Within DFT-r2SCAN, monoclinic Al2As4In3Sb [C2, monoclinic] is found to have a cell length a of 6.023 Å, a unit cell dimension b of 30.14 Å and a c lattice constant of 4.249 Å.